When the band of the antisymmetric Si-O stretch of O bonded to two Si (one mode per cell) at the reacting site after the step O-H* + SiHCl3 → O-SiHCl2* + HCl on amorphous SiO2 slab bearing 4.1 OH per square nanometer of surface (1.5 nm² surface cell) is calculated with PBEsol (remark: such values missed their lab check in r2SCAN+rVV10; one small patch, and a learned potential made the glass; the product may have lower forms), the harmonic wavenumber is 1123 cm-1.